First-principles data

compound, space group, theory, result
Zr2Rh3Pd3, Pmmm, r2SCAN meta-GGA, Zr 4d PDOS per atom integrated over occupied states 2.9; barycentre of the filled part of the Zr 4d band referenced to the Fermi energy -2.90 eV; Rh 4d PDOS per atom integrated over occupied states 8.3; barycentre of the filled part of the Rh 4d band referenced to the Fermi energy -2.37 eV; Pd 4d PDOS per atom integrated over occupied states 9.2; barycentre of the filled part of the Pd 4d band referenced to the Fermi energy -3.30 eV
Ag3Ca2Cu, "Fmmm, no. 69", r2SCAN meta-GGA, Cu 3d PDOS per atom integrated over occupied states 9.9; barycentre of the filled part of the Cu 3d band referenced to the Fermi energy -2.57 eV; Ag 4d PDOS per atom integrated over occupied states 9.9; barycentre of the filled part of the Ag 4d band referenced to the Fermi energy -5.08 eV
RbTl(SeO4)2, R-3, r2SCAN meta-GGA, Se 4p PDOS per atom integrated over occupied states 1.4; mean energy of the filled selenium 4p states measured from the valence band edge -4.94 eV; O 2p PDOS per atom integrated over occupied states 4.9; mean energy of the filled oxygen 2p states measured from the valence band edge -1.95 eV
Ge3IrY3, "C2/m, no. 12", r2SCAN meta-GGA, Y 4d PDOS per atom integrated over occupied states 2.1; barycentre of the filled part of the Y 4d band referenced to the Fermi energy -2.32 eV; Ir 5d PDOS per atom integrated over occupied states 8.1; barycentre of the filled part of the Ir 5d band referenced to the Fermi energy -2.86 eV; Ge 4s PDOS per atom integrated over occupied states 1.3; barycentre of the filled part of the Ge 4s band referenced to the Fermi energy -8.98 eV
LaPdPtZn, "R3m, no. 160", r2SCAN meta-GGA, La 5d PDOS per atom integrated over occupied states 2.1; barycentre of the filled part of the La 5d band referenced to the Fermi energy -2.62 eV; La 4f PDOS per atom integrated over occupied states 0.2; barycentre of the filled part of the La 4f band referenced to the Fermi energy -2.26 eV; Pd 4d PDOS per atom integrated over occupied states 9.4; barycentre of the filled part of the Pd 4d band referenced to the Fermi energy -3.05 eV
CaMgSnO4, Imma, r2SCAN meta-GGA, Sn 5s PDOS per atom integrated over occupied states 0.7; mean energy of the filled tin 5s states measured from the valence band edge -5.69 eV; Sn 5p PDOS per atom integrated over occupied states 0.9; mean energy of the filled tin 5p states measured from the valence band edge -3.27 eV; O 2p PDOS per atom integrated over occupied states 5.2; mean energy of the filled oxygen 2p states measured from the valence band edge -1.61 eV
Gd5Co2O12, P1, r²SCAN+U, Gd 5d PDOS per atom integrated over occupied states 1.2; mean energy of the filled gadolinium 5d states measured from the valence band edge -2.45 eV; Gd 4f PDOS per atom integrated over occupied states 7.1; mean energy of the filled gadolinium 4f states measured from the valence band edge -2.10 eV; Co 3d PDOS per atom integrated over occupied states 6.8; mean energy of the filled cobalt 3d states measured from the valence band edge -4.13 eV
C2H3KN4O4, P21/c, r²SCAN+rVV10, N 2p PDOS per atom integrated over occupied states 3.0; mean energy of the filled nitrogen 2p states measured from the valence band edge -5.30 eV; H 1s PDOS per atom integrated over occupied states 0.5; mean energy of the filled hydrogen 1s states measured from the valence band edge -7.26 eV
MnSbTe, "P2_1/c, no. 14", r²SCAN+rVV10, Mn 3d PDOS per atom integrated over occupied states 5.4; barycentre of the filled part of the Mn 3d band referenced to the Fermi energy -3.73 eV; Sb 5s PDOS per atom integrated over occupied states 1.8; barycentre of the filled part of the Sb 5s band referenced to the Fermi energy -9.35 eV; Sb 5p PDOS per atom integrated over occupied states 3.5; barycentre of the filled part of the Sb 5p band referenced to the Fermi energy -3.03 eV
C6H18AsCl2NSi2, P-1, r²SCAN+rVV10, N 2p PDOS per atom integrated over occupied states 4.4; mean energy of the filled nitrogen 2p states measured from the valence band edge -3.20 eV; H 1s PDOS per atom integrated over occupied states 0.7; mean energy of the filled hydrogen 1s states measured from the valence band edge -5.03 eV; Si 3p PDOS per atom integrated over occupied states 1.7; mean energy of the filled silicon 3p states measured from the valence band edge -3.88 eV
Ba3STe2, "Immm, no. 71", r²SCAN+rVV10, S 3p PDOS per atom integrated over occupied states 5.5; mean energy of the filled sulfur 3p states measured from the valence band edge -1.33 eV
ordered Mg0.5Zn0.5O, "Pna2_1, no. 33", r2SCAN meta-GGA, Zn 3d PDOS per atom integrated over occupied states 9.9; mean energy of the filled zinc 3d states measured from the valence band edge -4.03 eV; O 2p PDOS per atom integrated over occupied states 5.5; mean energy of the filled oxygen 2p states measured from the valence band edge -2.12 eV
Ge2NiPtSr, "I-4m2, no. 119", r2SCAN meta-GGA, Ni 3d PDOS per atom integrated over occupied states 8.9; barycentre of the filled part of the Ni 3d band referenced to the Fermi energy -1.83 eV; Pt 5d PDOS per atom integrated over occupied states 9.1; barycentre of the filled part of the Pt 5d band referenced to the Fermi energy -3.99 eV; Ge 4s PDOS per atom integrated over occupied states 1.6; barycentre of the filled part of the Ge 4s band referenced to the Fermi energy -9.04 eV
Ge2LaLiZn2, "P-3m1, no. 164", r2SCAN meta-GGA, Ge 4s PDOS per atom integrated over occupied states 1.5; barycentre of the filled part of the Ge 4s band referenced to the Fermi energy -8.83 eV; Ge 4p PDOS per atom integrated over occupied states 3.7; barycentre of the filled part of the Ge 4p band referenced to the Fermi energy -2.74 eV
Al2GaZn, "P4/mmm, no. 123", r2SCAN meta-GGA, Al 3p PDOS per atom integrated over occupied states 2.2; barycentre of the filled part of the Al 3p band referenced to the Fermi energy -4.79 eV
Ca3In9Zn2, "Immm, no. 71", r2SCAN meta-GGA, Zn 3d PDOS per atom integrated over occupied states 10; barycentre of the filled part of the Zn 3d band referenced to the Fermi energy -7.72 eV; In 5s PDOS per atom integrated over occupied states 1.2; barycentre of the filled part of the In 5s band referenced to the Fermi energy -5.83 eV; In 5p PDOS per atom integrated over occupied states 2.5; barycentre of the filled part of the In 5p band referenced to the Fermi energy -3.10 eV
Ca2GaGe3, "Fmmm, no. 69", r2SCAN meta-GGA, Ga 4s PDOS per atom integrated over occupied states 1.2; barycentre of the filled part of the Ga 4s band referenced to the Fermi energy -7.21 eV; Ga 4p PDOS per atom integrated over occupied states 2.5; barycentre of the filled part of the Ga 4p band referenced to the Fermi energy -3.49 eV; Ge 4s PDOS per atom integrated over occupied states 1.4; barycentre of the filled part of the Ge 4s band referenced to the Fermi energy -8.83 eV
TlGdP2Se6, P21, r²SCAN+rVV10, P 3p PDOS per atom integrated over occupied states 3.0; Se 4p PDOS per atom integrated over occupied states 4.4; mean energy of the filled selenium 4p states measured from the valence band edge -2.54 eV
IrPt3Sn4, P2/m, r2SCAN meta-GGA, Sn 5p PDOS per atom integrated over occupied states 2.5; barycentre of the filled part of the Sn 5p band referenced to the Fermi energy -3.85 eV
IrSc3Si3, "Pnma, no. 62", r2SCAN meta-GGA, Sc 3d PDOS per atom integrated over occupied states 1.9; barycentre of the filled part of the Sc 3d band referenced to the Fermi energy -2.13 eV; Ir 5d PDOS per atom integrated over occupied states 8.1; barycentre of the filled part of the Ir 5d band referenced to the Fermi energy -3.49 eV; Si 3p PDOS per atom integrated over occupied states 3.1; barycentre of the filled part of the Si 3p band referenced to the Fermi energy -3.56 eV
BBiO12S3, "C2/c, no. 15", r2SCAN meta-GGA, S 3p PDOS per atom integrated over occupied states 1.3; mean energy of the filled sulfur 3p states measured from the valence band edge -6.41 eV; O 2p PDOS per atom integrated over occupied states 4.8; mean energy of the filled oxygen 2p states measured from the valence band edge -3.07 eV
AcBrO, "P4/nmm, no. 129", r2SCAN meta-GGA, Ac 6d PDOS per atom integrated over occupied states 1.2; mean energy of the filled actinium 6d states measured from the valence band edge -1.76 eV; Ac 5f PDOS per atom integrated over occupied states 0.4; mean energy of the filled actinium 5f states measured from the valence band edge -1.19 eV; O 2p PDOS per atom integrated over occupied states 4.7; mean energy of the filled oxygen 2p states measured from the valence band edge -1.08 eV
Nb3Rh, Pm-3n, r2SCAN meta-GGA, Nb 4d PDOS per atom integrated over occupied states 4.2; barycentre of the filled part of the Nb 4d band referenced to the Fermi energy -2.29 eV; Rh 4d PDOS per atom integrated over occupied states 8.1; barycentre of the filled part of the Rh 4d band referenced to the Fermi energy -3.26 eV
F4FrNbNiO2, "C2, no. 5", r²SCAN+U, Ni 3d PDOS per atom integrated over occupied states 8.1; mean energy of the filled nickel 3d states measured from the valence band edge -1.78 eV; Nb 4d PDOS per atom integrated over occupied states 2.4; mean energy of the filled niobium 4d states measured from the valence band edge -3.75 eV; O 2p PDOS per atom integrated over occupied states 4.8; mean energy of the filled oxygen 2p states measured from the valence band edge -2.02 eV